First-principles data

compound & space group & theory & formation energy [eV per atom] \\
\hline
hexagonal Ni$_{2}$NBr & #187 & GGA-PBEsol & 0.42 \\